r2SCAN predicts that gallium interstitial close to the amorphous Al₂O₃/amorphous InGa₃Zn₂O₈ interface (1.8 Å into the amorphous InGa3Zn2O8 from interface 1, bonded to 4 O at charge +3, bonded to 3 O + 1 Zn at charge +1, Fermi level at the VBM of amorphous InGa3Zn2O8, against α-Ga) (remark: one site in one model; includes a wider rearrangement of the stack; not converged with the cell's size; not checked against measurements) has a defect formation energy in charge state +1 of -1.71 eV.

HSE06 gives the (Ca_Ga + Sc_Ga) complex in wurtzite GaN in #186 (spin-1/2 center with charge 0 and roughly C1 symmetry) a net spin magnetization summed over all Ca sites of 0.04 electrons, a net spin magnetization summed over all Ga sites of -0.02 electrons, a net spin magnetization summed over all N sites of 0.98 electrons and a net spin magnetization summed over all Sc sites of 0.00 electrons.

r2SCAN gives silicon diffusing by the vacancy mechanism in TaTiN₂ in #141 (alloy with ordered site occupancy, diffusing atom at a N lattice site, forming a pair with a missing N atom) (remark: not checked against measurements) an impurity–vacancy binding energy (positive if attractive) of 0.32 eV.

r2SCAN-D4//ωB97X-D3(BJ) gives Co(CH₂CHCH₂)(CO)₃ + CH₃CH(CH₃)OH → Co(CH₃CH(CH₃)O)(CO)₃ + CH₃CHCH₂ (protonolysis, gas phase) (remark: the same calculation in ωB97M-V missed its lab check on activation energies) an activation enthalpy at 298 K relative to the separated reactants on the singlet surface of 84.2 kJ mol⁻¹.

r2SCAN ΔSCF on r2SCAN+rVV10 geometries gives an N atom (in H3N2; bonded to 2 H and N; accepting an H bond from O, donating an H bond to O) of the adsorbed product of the step OH* + N2H4 → NHNH2* + H2O on hydroxylated rutile SnO₂(110) (OH_t 4.7 nm⁻², OH_br 4.7 nm⁻²) (areal coverage of 0.78 per square nanometer) (remark: its lab check passed, but had no case like this; the product may have lower forms) a binding energy Eb of the nitrogen 1s level with respect to the vacuum level of the surface without adsorbates (calibrated to one measured line) of 405.70 eV.

HSE06 predicts that the (Mg_Si + Si_C) complex in 4H-SiC in #186 (on the quasi-cubic site of C and the quasi-cubic site of Si, net spin 1 μB at charge +3 and 2 μB at charge +2) (remark: it has rearranged away from the named sites; one charge is never the lowest (negative U); one vibration describes it poorly; such values missed their lab check) has a dimensionless Huang–Rhys coupling constant S for the defect relaxing in charge state +3 from its charge +2 geometry of 20, an accepting-mode phonon energy ħΩ for charge state +3, along the +3/+2 configuration coordinate of 21 meV, a dimensionless Huang–Rhys coupling constant S for the defect relaxing in charge state +2 from its charge +3 geometry of 27, an accepting-mode phonon energy ħΩ for charge state +2, along the +3/+2 configuration coordinate of 23 meV, a luminescence band width at 0 K for capture of an electron by the defect with charge +3 of 0.29 eV and a PL FWHM (0 K, hole capture, initial charge +2) of 0.27 eV.

r2SCAN on r2SCAN+rVV10 geometries gives a surface Al atom (bonded to 3 N, and to N of the adsorbate; 0.1 Å above the adsorbate-free surface's top heavy atom; Al-N 1.87 to 1.89 Å, Al-adsorbate N 1.87 Å; one of 2 alike) beside reacted Sn(NMe2)4 (split into C4H12N2Sn (on Al and N), C2H6N (on Al and N) and C2H6N (on Al)) on pristine AlN (101̄0) facet (areal coverage of 0.59 per square nanometer) (remark: other products may be lower) a ground-state partial charge on Al from Bader analysis of 2.40 e and a Bader charge of Al with the core hole (hole charge included) of 2.71 e.

harmonic transition-state theory on RPBE//rev-vdW-DF2 gives the reaction CuH* + H* → Cu* + H2* on Al/Cu-terminated η2-CuAl(001) (axes b < c < a) (remark: the saddle is only one stage's, and another may be higher; DFT didn't follow the whole path) a base-10 logarithm of the per-site reverse rate constant in s⁻¹ at 300 °C and unit coverages of 9.8.

HSE06 predicts that C on As's site in Al2SbAs in P-4m2 (an ordered alloy, with the pure elements as reservoirs) (remark: not checked against measurements) has a formation energy with the Fermi level at midgap of 2.38 eV, a most stable charge state with the Fermi level at midgap of -1 e, a defect formation energy at the valence band maximum (q = 0) of 2.96 eV and a defect formation energy at the valence band maximum (q = -1) of 3.05 eV.

rev-vdW-DF2 predicts that the reaction SiI2N(C(CH3)(NCH3))(CH3)* → Me-amd* + SiI2* on Co/Si-terminated CoSi2(110) (Me-amd: N,N'-dimethylacetamidinate) (remark: this method missed its lab check) has an activation energy from the adsorbed reactant of 0.47 eV.

RPBE ΔSCF on r2SCAN+rVV10 geometries predicts that a C atom (bonded to 3 H and C; one of 4 alike) of intact adsorbed Si(OEt)4 on clean C54-TiSi₂(001) (areal coverage of 0.64 per square nanometer) (remark: not checked against measurements; the thin slab distorts; the surface is metastable, as it has a lower form) has a core-level C 1s binding-energy shift (relative to C bonded to 3 H and C in gaseous Si(OEt)4, after adding the adsorbate-free surface's work function) of -1.53 eV.

r2SCAN gives a dangling bond on Si bonded to two C and one O, near the interface between SiO₂ and the underlying 3C-SiC(001) (0.7 Å into the 3C-SiC from interface 1, Fermi level at the VBM of 3C-SiC, against H2 molecules) (remark: one site in one model; not checked against measurements) a formation energy in charge state +1, referenced to the H-passivated site of 0.46 eV, a formation energy in charge state 0, referenced to the H-passivated site of 1.45 eV and a formation energy in charge state -1, referenced to the H-passivated site of 3.95 eV.